First-principles data

HSE06 on r2SCAN+rVV10 geometries gives the NbOI₂-type phase of monolayer NbOI₂ (at +2% biaxial strain, relaxed from a polar start) (remark: not checked against measurements) an in-plane component of the 2D polarization of 165 pC/m and an effective charge per metal atom averaged over the polar displacement of 8.6 e. HSE06 on r2SCAN+rVV10 geometries gives ML NbOCl₂ (structure type: NbOI₂) (at -2% strain along the halogen-bridged axis with the other axis held, relaxed from a polar start) (remark: not checked against measurements) an in-plane component of the 2D polarization of 145 pC/m and an effective charge per metal atom averaged over the polar displacement of 9.6 e.